Calculated properties

Compound & Symmetry & System & Method & Remark & Result & experimental value \\
\hline
Y3BiO4Se2 & Amm2 & - & DFT-PBEsol & - & hole conductivity effective mass (directional harmonic mean) 0.670 m0; shear modulus (VRH average) 34.80 GPa; aggregate Young's modulus Y (VRH) 92.25 GPa; Poisson's ratio from the Hill-averaged bulk and shear moduli 0.325; polycrystalline longitudinal sound velocity 4.490 km/s; transverse sound velocity v$_{t}$ of the polycrystalline aggregate 2.284 km/s & - \\
ordered SnS$_{1.5}$Se$_{0.5}$ & P$\bar{1}$, no. 2 & Se$_{i}^{0}$ center, supercell of 24 atoms & PBE+D3(BJ) & - & largest atomic shift in the host crystal 2.063 Å & - \\
Al$_{5}$GaAs$_{4}$Sb$_{2}$ & Cm, no. 8 & - & r2SCAN+D3(BJ) & doubtful: it includes the strain energy of another functional's geometry & E$_{form}$ -0.44 eV per atom & - \\
K$_{4}$ZnAsP & R3m, no. 160 & - & r2SCAN+D3(BJ) & doubtful: it includes the strain energy of another functional's geometry & E$_{form}$ -0.56 eV per atom & - \\
ordered Hf$_{0.5}$Zr$_{0.5}$O$_{2}$ & Pmn2$_{1}$, no. 31 & Zr$_{Hf}^{0}$ center, pure-element reservoirs, 24-atom supercell & DFT-PBE & doubtful: it includes the strain energy of another functional's geometry & formation enthalpy 0.37 eV & - \\
SrSi$_{2}$ (strontium disilicide) & P4$_{1}$32, no. 213 & (001) surface plane, film thickness 9.8 Å & DFT-PBE & - & specific surface energy 0.83 J/m2 & - \\
Ta2Se & P4/nmm & (100) surface, 8.4 Å film & DFT-PBEsol & - & specific surface energy 2.13 J/m2 & - \\
SnGeO4 & Cmmm & - & DFT-PBEsol & - & volume per atom 10.8 Å³ per atom & - \\
YbMg2Sb2 & P-3m1 & (0001) surface, 14.8 Å film & HSE03 & 4f levels left out & ionisation energy 4.09 eV & - \\
NbW$_{3}$S$_{7}$Se & Pm, no. 6 & V$_{S}^{0}$ center (site 1 of 7), pure-element reservoirs, 24-atom supercell & PBE+D3(BJ) & - & formation enthalpy 3.38 eV & - \\
chalcopyrite CuGaSe2 & I-42d & (110) surface, 3.9 Å film & DFT-PBE & - & EA 3.51 eV & CuGaSe2 (I-42d): electron affinity = 4 eV \\
normal spinel magnesium orthostannate & Fd$\bar{3}$m, no. 227 & - & rigid-ion Morse (force field) & - & volume per atom 11.6 Å³ per atom & - \\
BiSbSeTe2 & C2/m & sheet, 3 layers & DFT (LDA) & - & EA 4.86 eV & - \\
Sc$_{2}$Ge$_{2}$S$_{5}$ & - & As$_{S}$ center (next to 6 Ge) in a sheet, doped with 20% arsenic & DFT-PBEsol & - & work function φ 6.44 eV & - \\
Ge$_{2}$SnSiO$_{8}$ & Immm, no. 71 & - & DFT-PBEsol & - & hole conductivity effective mass (directional harmonic mean) 1.320 m0; mixing energy relative to GeSiO$_{4}$ and GeSnO$_{4}$ in the Cmmm structure 33.20 meV per atom; highest Gamma-point phonon wavenumber of the calculated cell 820.0 1/cm & - \\
TaWMo & P3m1 & neutral Mo vacancy, 27-atom cell & DFT-PBE & - & density of states within about 0.4 eV of the Fermi energy 0.645 states/eV per atom & - \\
δ3-molybdenum mononitride & - & O$_{i}^{0}$ center, supercell of 32 atoms & DFT-PBE & - & density of states within about 0.4 eV of the Fermi energy 0.425 states/eV per atom & - \\
LaPd2Zn & P63/mmc & (10-10) surface, 7.6 Å film & DFT-PBE & doubtful: it includes the strain energy of another functional's geometry & specific surface energy 1.36 J/m2 & - \\
Al$_{2}$CTe & R3m, no. 160 & V$_{Al}^{0}$ center (4-fold site), supercell of 28 atoms & DFT-PBEsol & doubtful: the moment doesn't fit the electron count, so bands are partly filled on this k-mesh & cell spin magnetic moment 1.188 Bohr magnetons; highest spin moment of any atom 0.323 Bohr magnetons & - \\
Ta$_{2}$O$_{5}$ (tantalum pentoxide) & Cmmm, no. 65 & W$_{Ta}$ center, doped with 25% tungsten & PW91 & doubtful & cell spin magnetic moment 0.306 Bohr magnetons; highest spin moment of any atom 0.208 Bohr magnetons & - \\
PbCdTe$_{2}$ & Pmn2$_{1}$, no. 31 & (100) surface plane, film thickness 9.1 Å & DFT (LDA) & - & EA 4.46 eV & - \\
Cs$_{2}$AgAlCl$_{6}$ & Fm$\bar{3}$m, no. 225 & - & DFT-PBEsol & - & unit-cell edge length a 10.10 Å & - \\
ordered Sb$_{2}$Se$_{1.5}$S$_{1.5}$ & - & 2D form & DFT (LDA) & doubtful: the cell and its end members may not have kept one structure & mixing energy relative to isostructural Sb$_{2}$S$_{3}$ and Sb$_{2}$Se$_{3}$ sheets 6.787 meV per atom & - \\
CoNiGeSi & Pmc21 & (010) surface, 17.5 Å film & MACE-MPA-0 (machine-learned potential) & - & specific surface energy 1.97 J/m2 & - \\